Calculated properties

| Crystal | Symmetry | Case | Method | Remark | Result |
|---|---|---|---|---|---|
| diamond cubic silicon | - | point defect Ta(Si), charge -1, spin 1, about Td symmetry, nucleus: Si with 3 Si at 2.34 Å and 1 Ta at 2.49 Å, 2.49 Å from the atom with the most spin, mean of 4 alike | r2SCAN on HSE06 geometries | - | atomic spin population (Voronoi partitioning) 0.059 electrons |
| amorphous In-Ga-Zn oxide (In:Ga:Zn = 3:1:2) | - | Ga atom (bonded to 4 O; 3.35 Å from the defect) at an O vacancy holding one H (charge +1; as H on metal; the missing O was bonded to 4 In; nearest metals In at 2.1 Å, In at 2.3 Å, In at 2.3 Å, In at 2.5 Å and Ga at 3.5 Å) | r²SCAN | such values missed their lab check; a learned potential made the glass | ⁷¹Ga NMR quadrupolar coupling parameter C_Q 18.5 MHz; EFG asymmetry parameter η 0.52 |
| rhodium silicide | Pnma | suspended 0.43 nm diameter [100]-oriented nanowire, 6 atoms per repeat, as Rh3Si3, 300 K, current along the wire | r²SCAN | not checked against measurements; partly reconstructed from the ideal cut | ballistic conductance G_b 1.00 G₀; ballistic conductance per unit cross-sectional area 0.524 ×10¹⁵ S/m²; conductance per unit cross section relative to bulk in the ballistic limit 4.48; CRTA conductivity divided by the bulk value at identical τ 10.1 |
| amorphous In-Ga-Zn-O (In:Ga:Zn = 2:1:1) | - | O atom (neighbours Ga at 1.85 Å (which has 4 O), Ga at 1.97 Å (5 O), In at 2.13 Å (6 O); 2.36 Å from the defect) at an O vacancy holding one H (charge +1; as H on metal; the missing O was bonded to 2 Ga and 1 Zn; nearest metals Ga at 1.9 Å, Zn at 1.9 Å, Ga at 2.4 Å, Ga at 2.4 Å and Ga at 3.4 Å) | r2SCAN ΔSCF | not checked against measurements; a learned potential made the glass; without the cell's charged background, about 0.2 eV higher per unit of positive charge | O 1s core-level shift (CLS) from the mean O binding energy in the pristine film 0.31 eV |
| bare Mo(110) | - | reaction NH2* → NH* + H* (ligand's decomposition on a metal; following NH3 → NH2* + H), 1.12 nm² cell | r2SCAN+rVV10 | - | ZPE correction to the barrier -0.20 eV; zero-point energy correction to the reaction energy -0.15 eV |
| gas-phase DI channel e⁻ + TeF₄ → 2e⁻ + TeF₃⁺ + F | - | - | ωB97M-V//ωB97X-D3(BJ) | not checked against measurements | 0 K thermochemical threshold energy 12.82 eV |
| H_i near the pseudomorphic Si₀.₅Ge₀.₅/Si(001) interface | - | 8.1 Å into the Si0.5Ge0.5 from interface 1, bonded to 1 Ge + 1 Si at charge +1, bonded to 1 Si at charge -1 | HISS | one site in one model; the same calculation in HSE06 missed its lab check | ε(+1/-1) − E_VBM, Si₀.₅Ge₀.₅ 0.48 eV |
| dissociation of adsorbed WOF into WO* and F* on Si-terminated t-WSi₂(112) (tetragonal) | - | - | harmonic transition-state theory on rev-vdW-DF2 | this method missed its lab check on barriers | lg(k_fwd/s⁻¹) at 200 °C 3.3; lg(k_fwd/s⁻¹) at 300 °C 4.9; lg(k_fwd/s⁻¹) at 400 °C 6.1; log10 k_b (s⁻¹ per site, unit coverages) at 300 °C 1.4 |
| initially unpassivated, dimerized diamond (100) in the symmetric (2×1) structure, after adsorbing 23.7 oxygen atoms per nm² | - | reaction O(g) → O(surface), 1.01 nm² cell | HSE06//r2SCAN+rVV10 | r2SCAN+rVV10 missed its lab check on metals; a rebuilt layer, which a real surface needn't reach; r2SCAN+rVV10's magnetism here may be an artefact | average ΔE of reaction over the coverage range from zero to the present coverage -5.16 eV |
| N on O's site in amorphous In-Ga oxide (In:Ga = 1:5) | - | at an O site originally bonded to Ga at 1.87 Å, Ga at 1.91 Å, Ga at 1.92 Å, Fermi level at the conduction band minimum, against ½N2 and ½O2 | DD-PBE0 | a learned potential made the glass; not checked against measurements, and a related check on crystals missed; a single hole may be bound too weakly; one site in one model | E_form, charge state 0 4.24 eV |
| vapor-phase ligand metathesis of AlH(CH₃)₂ with SiH₂Cl₂ giving AlH₂(CH₃) and SiHCl₂CH₃ | - | - | ωB97X-D3(BJ) | - | ΔS_rxn at 298 K and 1 bar -5.0 J/(mol K); reaction zero-point energy change ΔE_ZPE -1.0 kJ mol⁻¹ |
| CHNH₂(a) → CHNH(a) + H(a) on NiSi(111)-Ni/Si | - | - | harmonic transition-state theory on RPBE//rev-vdW-DF2 | - | lg(k_fwd/s⁻¹) at 200 °C 4.0; lg(k_fwd/s⁻¹) at 300 °C 5.6; lg(k_fwd/s⁻¹) at 400 °C 6.8; log10 k_b (s⁻¹ per site, unit coverages) at 300 °C 2.7 |